DFT results

Calculations on the reaction [C5H9O2]* + Ru(tmm)(CO)3 → [C5H9O2]Ru(tmm)(CO)2* + CO (Ru(tmm)(CO)3 = tricarbonyl(trimethylenemethane)ruthenium) at a full inhibitor layer of pivalic acid (bound by tBuCOOH → C5H9O2* + ½ H2; 3.9 per nm²), less one molecule per cell, on clean TiN(100) surface (at a gas pressure of 10 Pa, in a 1.78 nm² simulation cell) with transition-state theory on r²SCAN+rVV10 (remark: not checked against measurements; from a constrained structure, not a true saddle; with estimated vibrations) yield a log10(ν / s⁻¹) of the reaction out of the adsorbed state at 250 °C of 11.3 and a log10 of the forward rate constant from the adsorbed state (s⁻¹) at 250 °C of -42.4.

Calculations on the reaction [C5H14NSi]* + Ru(EtCp)2 → EtCp* + [C5H14NSi]Ru(EtCp)* (Ru(EtCp)2 = bis(ethylcyclopentadienyl)ruthenium) at a full inhibitor layer of (dimethylamino)trimethylsilane (bound by SiMe3(NMe2) → SiC5H14N* + ½ H2; 2.0 per nm²) on clean molybdenum (110) surface (at a gas pressure of 10 Pa, in a 1.54 nm² simulation cell) with transition-state theory on r²SCAN+rVV10 (remark: not checked against measurements; from a constrained structure, not a true saddle; with estimated vibrations) yield a log10(ν / s⁻¹) of the reaction out of the adsorbed state at 250 °C of 12.9 and a log10 of the forward rate constant from the adsorbed state (s⁻¹) at 250 °C of -27.3.

Calculations on the reaction [C6H4N3]* + MoCl5 → Cl* + [C6H4N3]MoCl4 at a full inhibitor layer of benzotriazole (bound by benzotriazole + OH* → C6H4N3* + H2O; 2.1 per nm²) on amorphous SiO2 surface with an OH density of 4.1 nm⁻² (at a gas pressure of 10 Pa, in a 1.45 nm² simulation cell) with transition-state theory on r²SCAN+rVV10 (remark: not checked against measurements; from a constrained structure, not a true saddle; one patch of a glass that a learned potential made; the slab has a lower form; with estimated vibrations) yield a log10(ν / s⁻¹) of the reaction out of the adsorbed state at 400 °C of 13.2 and a log10 of the forward rate constant from the adsorbed state (s⁻¹) at 400 °C of -2.3.

With transition-state theory on r²SCAN+rVV10, we obtain for the reaction [C7H5O2]* + MoCl5 → Cl* + [C7H5O2]MoCl4 at a full inhibitor layer of benzoic acid (bound by PhCOOH + NH2* → C7H5O2* + NH3; 4.3 per nm²), less one molecule per cell, on amorphous Si3N4 with 4.3 NH2 and 4.3 NH per nm² (1.16 nm² cell, gas at 10 Pa) (remark: not checked against measurements; its edge-sharing tetrahedra may be unusually reactive; one patch of a glass that a learned potential made; the slab has a lower form; with estimated vibrations) a log10(ν / s⁻¹) of the reaction out of the adsorbed state at 400 °C of 10.7 and a log10 of the forward rate constant from the adsorbed state (s⁻¹) at 400 °C of -5.6.

Calculations on the reaction [C5H14NSi]* + CoCp(CO)2 → C5H5* + [C5H14NSi]Co(CO)2* (CoCp(CO)2 = dicarbonyl(cyclopentadienyl)cobalt) at a full inhibitor layer of (dimethylamino)trimethylsilane (bound by SiMe3(NMe2) → SiC5H14N* + ½ H2; 1.9 per nm²) on clean ruthenium (0001) surface (at a gas pressure of 10 Pa, in a 1.57 nm² simulation cell) with transition-state theory on r²SCAN+rVV10 (remark: not checked against measurements; from a constrained structure, not a true saddle; with estimated vibrations) yield a log10(ν / s⁻¹) of the reaction out of the adsorbed state at 250 °C of 11.6 and a log10 of the forward rate constant from the adsorbed state (s⁻¹) at 250 °C of -12.0.

With transition-state theory on r²SCAN+rVV10, we obtain for the reaction [C8H17S]* + Hf(NMe2)4 → NMe2* + [C8H17S]Hf(NMe2)3 (Hf(NMe2)4 = tetrakis(dimethylamido)hafnium) at a full inhibitor layer of 1-octanethiol (bound by OctSH → C8H17S* + ½ H2; 6.1 per nm²) on clean copper (111) surface (at a gas pressure of 10 Pa, in a 1.48 nm² simulation cell) (remark: not checked against measurements; a surface atom is drawn up, over an unknown barrier; an inhibitor lifts off the surface, over an unknown barrier; from a constrained structure, not a true saddle; with estimated vibrations) a log10(ν / s⁻¹) of the reaction out of the adsorbed state at 250 °C of 9.9 and a log10 of the forward rate constant from the adsorbed state (s⁻¹) at 250 °C of -31.6.

Calculations on the reaction O-[C5H13O2Si]* + HfCp(NMe2)3 → O-Hf(C5H5)(NMe2)2* + [C5H13O2Si]NMe2* (HfCp(NMe2)3 = (cyclopentadienyl)tris(dimethylamido)hafnium) at a full inhibitor layer of trimethoxy(propyl)silane (bound by Si(nPr)(OMe)3 + H* → SiC5H13O2* + CH4O; 2.5 per nm²), less one molecule per cell, on amorphous HfO2 surface with an OH density of 6.7 nm⁻² (at a gas pressure of 10 Pa, in a 1.19 nm² simulation cell) with transition-state theory on r²SCAN+rVV10 (remark: not checked against measurements; a higher saddle may lie on the way; an unconfirmed saddle; one patch of a glass that a learned potential made; with estimated vibrations) yield a log10(ν / s⁻¹) of the reaction out of the adsorbed state at 250 °C of 10.0 and a log10 of the forward rate constant from the adsorbed state (s⁻¹) at 250 °C of -9.9.

Calculations on the reaction Hf(OtBu)4 → Hf(OtBu)3* + OtBu* (Hf(OtBu)4 = tetrakis(tert-butoxo)hafnium) at a full inhibitor layer of (dimethylamino)trimethylsilane (bound by SiMe3(NMe2) → SiC5H14N* + ½ H2; 2.0 per nm²) on bare W(110) (1.48 nm² cell, gas at 10 Pa) with transition-state theory on r²SCAN+rVV10 (remark: not checked against measurements; from a constrained structure, not a true saddle; the inhibitors move aside, over an unknown barrier; with estimated vibrations) yield a log10(ν / s⁻¹) of the reaction out of the adsorbed state at 250 °C of 9.8 and a log10 of the forward rate constant from the adsorbed state (s⁻¹) at 250 °C of -25.7.

Calculations on the reaction Mo(CO)6 → Mo(CO)5* + CO at a full inhibitor layer of hexanethiol (bound by HexSH + OH* → C6H13S* + H2O; 4.5 per nm²) on amorphous Al2O3 surface with an OH density of 7.2 nm⁻² (at a gas pressure of 10 Pa, in a 1.11 nm² simulation cell) with transition-state theory on r²SCAN+rVV10 (remark: not checked against measurements; from a constrained structure, not a true saddle; one patch of a glass that a learned potential made; the slab has a lower form; with estimated vibrations) yield a log10(ν / s⁻¹) of the reaction out of the adsorbed state at 250 °C of 12.3 and a log10 of the forward rate constant from the adsorbed state (s⁻¹) at 250 °C of -36.4.

With transition-state theory on r²SCAN+rVV10, we obtain for the reaction [C2H3O2]* + MoO2Cl2 → Cl* + [C2H3O2]MoO2Cl* at a full inhibitor layer of acetic acid (bound by AcOH + OH* → C2H3O2* + H2O; 4.1 per nm²), less one molecule per cell, on amorphous TiO2 surface with an OH density of 4.1 nm⁻² (at a gas pressure of 10 Pa, in a 1.46 nm² simulation cell) (remark: not checked against measurements; from a constrained structure, not a true saddle; one patch of a glass that a learned potential made; with estimated vibrations) a log10(ν / s⁻¹) of the reaction out of the adsorbed state at 400 °C of 13.2 and a log10 of the forward rate constant from the adsorbed state (s⁻¹) at 400 °C of 7.6.

With transition-state theory on r²SCAN+rVV10, we obtain for the reaction Ge2H6 → GeH2(GeH3)* + H* (opening one of the surface's Si-Si bonds) on Si(100)-(2×1) with Cl-Si-Si-Cl surface dimers (one Cl per dimer atom) (at a gas pressure of 10 Pa, in a 1.18 nm² simulation cell) (remark: this method missed its lab check on sticking probabilities; a lower path may exist; with estimated vibrations) a log10(ν / s⁻¹) of the reaction out of the adsorbed state at 250 °C of 11.4 and a log10 of the forward rate constant from the adsorbed state (s⁻¹) at 250 °C of -8.9.

With transition-state theory on r²SCAN+rVV10, we obtain for the reaction O-H* + MoO2Cl2 → O-MoO2Cl* + HCl at a full inhibitor layer of butylphosphonic acid (bound by BuPO3H2 + OH* → PC4H10O3* + H2O; 4.5 per nm²) on hydroxylated monoclinic ZrO2(-111), with 4.5 bridging OH per nm² (1.33 nm² cell, gas at 10 Pa) (remark: not checked against measurements; from a constrained structure, not a true saddle; the reference layer relaxed to a lower form; with estimated vibrations) a log10(ν / s⁻¹) of the reaction out of the adsorbed state at 400 °C of 11.0 and a log10 of the forward rate constant from the adsorbed state (s⁻¹) at 400 °C of -14.2.